Simulation summary

an O vacancy near the interface of amorphous HfO2 on amorphous SiO2, 0.6 Å into the amorphous HfO2 from interface 2, total charge +2, reaction: H in the O vacancy + H on a nearby anion → the vacancy + H2 by DFT-HSE06 (remark: one path at one site in one model; may include a change elsewhere in the stack; the reactants have a lower arrangement; not checked against measurements) -> forward energy barrier 1.39 eV